## SSeW in #164, 2D form, 3 monolayers
PBE+D3(BJ) results
cleaving energy: 0.60 J/m2

## MoSeTe in #62, 2D form, 3 monolayers
PET-OMat-S+D3(BJ) (machine-learned potential) results
cleaving energy: 0.56 J/m2

## 3R-MoS$_2$, 2D form, 2 monolayers
vdW-DF2 results
cleaving energy: 0.33 J/m2

## PtS$_2$ in #164, 2D form, 2 monolayers
PBEsol results
remark: doubtful: it includes the strain energy of another functional's geometry
cleaving energy: 0.11 J/m2

## GaS in R-3m, sheet, 2 layers
PBE+D3(BJ) results
cleaving energy: 0.30 J/m2

## 2H-VS2 in P63/mmc, sheet, 3 layers
PBE+D3(BJ) results
cleaving energy: 0.58 J/m2

## 1T-S$_2$Ta, 2D form, 3 monolayers
PBE+D3(BJ) results
cleaving energy: 0.61 J/m2

## ordered Mg$_{0.5}$Cd$_{0.5}$Cl$_2$ in #13, 2D form, 1 layer thick
MACE-MPA-0+D3(BJ) (machine-learned potential) results
cleaving energy: 0.21 J/m2

## BrCuTe in #70, 2D form, 2 monolayers
SevenNet-0+D3(BJ) (machine-learned potential) results
cleaving energy: 0.43 J/m2

## SbScSeTe$_2$ in #160, 2D form, 1 layer thick
PBE+D3(BJ) results
cleaving energy: 0.60 J/m2

## ordered Mg$_{0.5}$Zn$_{0.5}$Cl$_2$ in #10, 2D form, 2 monolayers
PET-OMAD-S+D3(BJ) (machine-learned potential) results
cleaving energy: 0.30 J/m2

## CuI-V, 2D form, 1 layer thick
r2SCAN+D3(BJ) results
cleaving energy: 0.29 J/m2